HfTi₂Ni₄Sb₄ (I4̄2m, tetragonal), evaluated at temperature T = 300 K / r2SCAN / median free path (heat carriers): 92 nm / median speed (heat carriers): 2.7 km/s / median lifetime (heat carriers): 28 ps
HfAuAl (F4̄3m, cubic) / r2SCAN / powder d: 174 pm/V / largest d with pump and harmonic polarised alike: 238 pm/V / refractive index: 4.204 / Miller ratio: 0.038 pm/V
LiMgVO₄ (Cmcm, orthorhombic) / r2SCAN / rms displacement at 298 K (V, a): 0.063 Å / rms displacement at 298 K (V, b): 0.063 Å / rms displacement at 298 K (V, c): 0.069 Å / rms displacement at 298 K (O, a): 0.087 Å / rms displacement at 298 K (O, b): 0.082 Å / rms displacement at 298 K (O, c): 0.083 Å
PbSe (P6₃mc, hexagonal) / HSE06+SOC / undoped conductivity over relaxation time (a, 300 K): 0.25 ×10¹⁸ per Ω m s / undoped conductivity over relaxation time (a, 600 K): 1.5 ×10¹⁸ per Ω m s / undoped conductivity over relaxation time (a, 900 K): 3.7 ×10¹⁸ per Ω m s / undoped conductivity over relaxation time (c, 300 K): 0.33 ×10¹⁸ per Ω m s / undoped conductivity over relaxation time (c, 600 K): 2.1 ×10¹⁸ per Ω m s / undoped conductivity over relaxation time (c, 900 K): 5.6 ×10¹⁸ per Ω m s
SrYBO₄ (P2₁/m, monoclinic) / r2SCAN / highest phonon frequency: 1055 cm-1 / highest longitudinal phonon frequency at gamma: 1055 cm-1
Co2(OH)3Br (C2/m) / HSE06 / electronic permittivity: 3.25 / refractive index: 1.80 / birefringence: 0.041 / reflectance below the gap: 0.082 / electronic polarisability: 10.6 Å³ per formula unit
KMnF₄ (P2₁/c, monoclinic) / r2SCAN+U and HSE06 / strongest infrared line: 637 cm-1 / strongest infrared line's intensity: 351 km/mol / total infrared intensity: 1492 km/mol / highest polar longitudinal frequency: 712 cm-1
Ti2CN (R-3m) / r2SCAN / highest mode slope: 3.1 cm-1/GPa / highest mode Gruneisen parameter: 1.22 / least Gruneisen parameter of modes from 50 cm-1: 1.22 / bulk modulus: 280 GPa